First-principles data

gas-phase protolysis Rh(EtCp)(cod) + HCl → Rh(cod)Cl + EtCpH, EtCpH: 1-ethylcyclopentadiene, cod: 1,5-cyclooctadiene / ωB97X-D3(BJ) / Rh-Cl bond length in the first product (bond formed by the reaction): 2.27 Å / Rh–Cl Mayer bond order in the first product (new bond): 0.83 / Rh Hirshfeld charge (first product): 0.36 e / length of the newly formed H–C bond in the second product: 1.11 Å / H–C Mayer bond order in the second product (new bond): 0.92
free monolayer of h-BN, one impact of a neutral 25 eV Cl atom, incident along the normal, on a line that passes 0.71 Å from B at the top and 0.73 Å from N at the top, slab at 0 K, depths below the host's highest atom, negative above it / r²SCAN molecular dynamics (remark: one trajectory, not a mean) / E$_{kin}$,slab(t = 0.8 fs): 0.00 eV / E$_{kin}$,slab(t = 6.1 fs): 0.01 eV / E$_{kin}$,slab(t = 11.5 fs): 0.05 eV / E$_{kin}$,slab(t = 16.9 fs): 0.38 eV / E$_{kin}$,slab(t = 22 fs): 4.45 eV / E$_{kin}$,slab(t = 25.2 fs): 10.67 eV
monoclinic HfO$_{2}$, Zr$_{Hf}$-Zr$_{Hf}$ complex, charge -1, spin 1/2, about C1 symmetry, nucleus: Zr with 7 O at 2.10 to 2.27 Å, part of the defect, 3.29 Å from the atom with the most spin / r²SCAN on HSE06 geometries / Voronoi spin population of the atom: 0.230 electrons
OH-terminated SiO$_{2}$(101) (α-cristobalite, single silanols, 4.9 OH nm⁻²), etch step (*CH2)SiF(CH3)2 + HF(g) + NH3(g) → *CH3 + NH3(g) + SiF2(CH3)2(g) (HF breaking the last Si-C back bond, with NH3 as the proton's relay), 1.63 nm² surface cell / r²SCAN+rVV10 (remark: this method missed its lab check on barriers; a higher saddle may lie on the way) / reaction barrier measured from the adsorbed initial state: 1.65 eV / ΔE‡ measured from the separated reactants: 0.00 eV / ΔE‡_rev (adsorbed products → TS): 2.25 eV / overall E$_{a}$ (max. rise from any state to a later one, incl. desorption): 1.65 eV
a 6-atom Cu cluster on bare monoclinic WO3(001), lowest form found, unreacted with the surface / HSE06+D3(BJ)//r²SCAN+rVV10 (remark: the same calculation in r2SCAN+rVV10 missed its lab check; the program warned about an electronic state) / E$_{b}$ = [n E$_{adatom}$/slab − E$_{cluster}$/slab − (n − 1) E$_{slab}$]/n: -0.12 eV / cluster binding energy per atom with respect to atoms in vacuum (> 0 if bound): 2.55 eV / energy required to break up into separate 4- and 2-atom clusters on the surface: 0.63 eV
Si-terminated Mo$_{3}$Si(110) surface with one Si atom at 3.2 Å depth replaced by Zr / r²SCAN+rVV10 on rescaled rev-vdW-DF2 geometries (remark: the same calculation in rev-vdW-DF2 missed its lab check on pure metals) / E$_{sub}$ (Zr replacing Si, solid Zr and Si as references): 2.41 eV
HfZrO4 (space group Pc), N on O's site next to Ti on Hf's site, polar orthorhombic phase, Hf and Zr in alternate (001) planes, charge -1, on the O site with 2 Hf at 2.12 to 2.24 Å and 2 Zr at 2.15 to 2.26 Å, atom: Ti with 1 N at 1.90 Å and 6 O at 1.95 to 2.36 Å, part of the defect / r²SCAN / ground-state partial charge on titanium from Bader analysis: 2.25 e
F diffusion along the Σ3 (112)[1-10] symmetric tilt grain boundary in fcc Rh / PBEsol (remark: the same calculation in r2SCAN missed its lab check) / substitutional F energy relative to the most stable F site there: 0.00 eV / relative energy of the substitutional F–vacancy pair on Rh sites, referenced to the most stable F state there: 1.02 eV / relative energy of interstitial F, referenced to the most stable F state there: 0.41 eV